Simulation summary

O vacancy in the vicinity of the a-InGa3Zn2O8/a-HfO2 interface, 1.7 Å into the amorphous InGa3Zn2O8 from interface 2, at a site bonded to 2 Ga + 1 In + 1 Zn, Fermi level at the VBM of amorphous InGa3Zn2O8, against O2 molecules by HISS (remark: one site in one model; a nearby site is lower; a lower state of another sort isn't counted; not converged with the cell's size; a lower structure may be missing; not checked against measurements) → formation energy (q = +2) -3.14 eV
the reaction IrF6* → IrF5* + F* on Si-terminated IrSi(011) (axes b < a < c) by r2SCAN+rVV10//rev-vdW-DF2 (remark: the same calculation in rev-vdW-DF2 missed its lab check; it probably has a faster way to split; the saddle is mainly another motion than the bond's breaking) → activation barrier relative to the adsorbed reactant 0.21 eV, E_a,app (from the gas-phase reactant) -4.66 eV
Si(100)-(2×1), with one H on each dimer atom, etch step (*Si)SiH3 + *Si-H → *Si-*Si + SiH4(g), where the two that stay were already bonded before the step (SiH4 leaving, with a neighbour's H; once the site has reacted with 2 H2), 1.18 nm² cell by HSE06-D3(BJ)//r2SCAN+rVV10 with a CCSD(T) cluster correction (remark: r2SCAN+rVV10 missed its lab check on desorption; a better way to the gas may need less) → E_des of the gaseous product 0.05 eV
decomposition of adsorbed CHC(CH)N to adsorbed CHCCH and adsorbed N on silicon-terminated CoSi2(111) with 16.1 preadsorbed silicon atoms per square nanometer, 1.12 nm² cell by rev-vdW-DF2 (remark: this method missed its lab check on clean surfaces' barriers; the surface itself rearranges; the products may have a lower form, or attract) → reverse barrier height, E_b,rev, from products at infinite separation on the surface 1.24 eV
low-cristobalite SiO2(101) (single-silanol coverage: 4.9 nm⁻²), band of the O-H stretch of OH bonded to Hf and Si (one mode per cell) at the reacting site after the step Hf-O-H* + SiH3(NiPr2) → Hf-O-SiH3* + HNiPr2 (earlier: HfCl4 binds at O-H and loses Cl as HCl, then H2O replaces the grafted group's Cl with OH, releasing HCl (three times)), 1.6 nm² cell by GGA-PBEsol (remark: such values missed their lab check in r2SCAN+rVV10; the product may have lower forms) → harmonic frequency 3536 cm^-1
monoclinic Al3N4Y (Cm, #8), B at the N position, an ordered alloy, on the 2a site with 2 Al + 2 Y neighbours at a mean 1.99 Å by G0W0 from r2SCAN + r2SCAN relaxation energies (remark: the host's gap may be too narrow; not converged with the cell's size; not checked against measurements) → charge-state transition level (2+/1+) referenced to the VBM 2.44 eV, charge-state transition level (1+/0) referenced to the VBM 2.63 eV, acceptor ionization energy (0/1−) 3.70 eV
Cl substituting for Si at the Σ11 (113)[1-10] symmetric tilt grain boundary in fluorite NiSi2, substituting for Si 1.4 Å from the boundary plane, one solute atom per 0.72 nm² by r²SCAN (remark: not checked against measurements) → segregation energy relative to a substitutional site in bulk NiSi2 (negative = favorable segregation) -0.85 eV
orthorhombic zirconium(IV) oxide (Pca21, #29), Ag interstitial by HSE (remark: this charge state isn't settled) → d_NN(Ag–O) at q = -2 2.25 Å, d_NN(Ag–O) at q = -3 2.22 Å
the gas-phase dissociation BBr2I → BBr2 + I by ωB97M-V//ωB97X-D3(BJ) (remark: not checked against measurements) → bond dissociation energy (BDE) at 0 K 3.39 eV
cubic strontium disilicide (P4332, #212), r2SCAN structure by PBEsol + Boltzmann transport with a constant mean free path (remark: the same calculation in r2SCAN missed its lab check; it has a gap, or nearly one, in some functional, so may be no metal) → 295 K ordinary Hall coeff. (low field, − for electrons, + for holes) 47.9 ×10⁻¹⁰ m³/C
β-trisilicon tetranitride (P63/m, #176), P at the Si position adjacent to P at the Si position, charge -1, spin 1/2, about C1 symmetry, nucleus: Si with 4 N at 1.72 to 1.74 Å, 2.59 Å from the atom with the most spin by DD-PBE0 on HSE06 geometries (remark: this charge is never the stable one; the isotropic part lacks core polarization) → ²⁹Si isotropic hyperfine coupling constant -12.1 MHz, axial component b of the ²⁹Si hyperfine tensor (A∥ = a + 2b) -2.05 MHz
interstitial O in a stack of amorphous HfO2 and amorphous SiO2 between TiN(001) electrodes with 1.7 more O per nm², 2.0 Å from the electrode's outer plane at interface 2 (with the amorphous SiO2), 8.6×10¹³ per cm² by HSE (remark: one site in one model) → defect-induced gain in Bader electrons of the electrode -0.88, net atomic charge of O from Bader analysis -1.20 e
gaseous Hf(OMe)3(SMe), name: (methanethiolato)trimethoxohafnium by ωB97X-D3(BJ) → largest oxygen–hafnium–sulfur bond angle 109 deg
reaction Ru(MeCp)2(g) + 31/2 O2(g) → Ru(s) + 12 CO2(g) + 7 H2O(g) by ωB97M-V with measured sublimation enthalpies (remark: this method missed its lab check) → reaction enthalpy at 298 K -66.78 eV
gas-phase ion-pair dissociation e⁻ + VCl3(NCO) → VCl2(NCO)⁺ + Cl⁻ + e⁻ by B2GP-PLYP-D3(BJ)//ωB97X-D3(BJ) (remark: not checked against measurements) → thermodynamic threshold (T = 0 K) 8.46 eV
layered hexagonal AlN co-doped with 8.33 cat% Mg and 8.33 cat% Ti, held flat, clamped to the wurtzite phase's (0001) plane at 0% biaxial strain, one quasi-random Al40Mg4Ti4N48 cell by HSE06 on r2SCAN+rVV10 geometries (remark: this method missed its lab check) → computed VBM–CBM gap (counting any defect levels) 2.2 eV
B2 BeRh by GGA-PBEsol (remark: not checked against measurements) → Drude plasma frequency squared, (ħω_p,D)² 76.0 eV²
amorphous InGaZnO4 with a low mass density of 4.75 g cm⁻³, Ga atom (bonded to 4 O; 3.32 Å from the defect) at an O vacancy holding two H (charge +2; as one H on metal and a hydroxyl; the missing O was bonded to 1 Ga and 2 Zn; nearest metals Ga at 1.8 Å, Zn at 2.5 Å, Zn at 2.8 Å, In at 3.1 Å and Ga at 3.7 Å) by r²SCAN (remark: such values missed their lab check; a learned potential made the glass) → ⁷¹Ga C_Q 20.2 MHz, asymmetry parameter η of the electric field gradient tensor 0.74
pair of neutral He and As atoms in vacuum, lowest electronic state found, spin-unrestricted by scalar-relativistic r2SCAN → 2M_S at R = 1.3 Å 1, 2M_S at R = 1.4 Å 1, 2M_S at R = 1.5 Å 1, 2M_S at R = 1.6 Å 1, 2M_S at R = 1.8 Å 3, 2M_S at R = 2 Å 3
gaseous Rh(dmae)2, name: bis(2-dimethylaminoethoxo)rhodium by binary-encounter-Bethe (BEB) theory on Hartree-Fock orbitals with an ωB97M-V threshold (remark: not checked against measurements; Hartree-Fock's electronic state may differ from DFT's) → electron-impact total ionization cross section (TICS) at 8 eV 0.130 Å², electron-impact total ionization cross section (TICS) at 10 eV 0.394 Å², electron-impact total ionization cross section (TICS) at 12 eV 1.36 Å², electron-impact total ionization cross section (TICS) at 15 eV 3.83 Å², electron-impact total ionization cross section (TICS) at 20 eV 10.4 Å², electron-impact total ionization cross section (TICS) at 30 eV 20.9 Å²
clean (110) surface of GaAs, recoil ejection of As from the surface, kick 25° from the outward normal at a random open azimuth to the As atom, which has 3 As-Ga bonds to the surface and is outermost, 1.35 nm² cell at 0 K by r2SCAN molecular dynamics (remark: not checked against measurements; from the kinematics of one elastic head-on hit from behind, so not a sputtering threshold) → incident He ion energy E_i at which T_max reaches the recoil threshold 45.6 eV, incident Ne ion energy E_i at which T_max reaches the recoil threshold 13.1 eV, incident Ar ion energy E_i at which T_max reaches the recoil threshold 9.67 eV, incident Kr ion energy E_i at which T_max reaches the recoil threshold 8.80 eV, incident Xe ion energy E_i at which T_max reaches the recoil threshold 9.49 eV, threshold electron energy for knock-on ejection 242 keV
orthorhombic Al2Ti (Cmmm, #65), stoichiometric crystal, with the a axis shorter than b by r2SCAN + transition-state theory with r2SCAN vibrations (remark: this method missed its lab check on diffusion in compounds; uses lower magnetic states in which it wasn't relaxed; a lower path may exist) → activation energy for net-transport (not tracer) diffusion of Ti along the a axis at 300 °C 3.81 eV, base-10 logarithm of the net-transport diffusion coefficient of titanium along [100], as distinct from its tracer value, in cm²/s at 100 °C -52.1, base-10 logarithm of the net-transport diffusion coefficient of titanium along [100], as distinct from its tracer value, in cm²/s at 300 °C -34.2, base-10 logarithm of the net-transport diffusion coefficient of titanium along [100], as distinct from its tracer value, in cm²/s at 400 °C -29.2, D_0 of Ti along the a axis for net transport (not tracer diffusion) 0.2 cm²/s, activation volume of the non-tracer, net-transport diffusivity of Ti in the [100] direction 1.14 atomic volumes
wurtzite AlN with Sc on 29.2% of the cation sites, stress-free, one quasi-random Al34Sc14N48 cell by DFT-LDA (remark: the same calculation in r2SCAN+rVV10 missed its lab check) → ε_∞ perpendicular to c 5.25, electronic contribution-only relative permittivity ε_∞,33, 3 ∥ c 5.53
dissociative electron ionization of gaseous GeH3 to a weakly bound GeH2⁺ complex plus H and 2e⁻ by r2SCAN-D4//ωB97X-D3(BJ) (remark: not checked against measurements) → thermodynamic threshold (T = 0 K) 11.51 eV